| crystal | system | theory | remark | apparent activation barrier, referenced to the gas-phase reactant [eV] |
|---|---|---|---|---|
| reaction Mo(C6H6)2* → Mo(cyclo[CCHCHCHCHCH])(C6H6)* + H* on Mo(110) precovered with 4.6 NH per nm² | slab area 1.75 × 10⁻¹⁴ cm² per cell | optB88-vdW//rev-vdW-DF2 | the same calculation in rev-vdW-DF2 missed its lab check on clean surfaces' barriers; any barrier to entering the layer is left out | -0.38 |
| splitting of surface-bound N$_2$H$_4$ into surface-bound NH$_2$NH and one H adatom on Ru(0001) with C6H5C2H5 preadsorbed at an areal density of 1.3 nm⁻² | 1.59 nm² cell, PhEt: ethylbenzene | optB88-vdW//rev-vdW-DF2 | the same calculation in rev-vdW-DF2 missed its lab check on clean surfaces' barriers; any barrier to entering the layer is left out | -0.42 |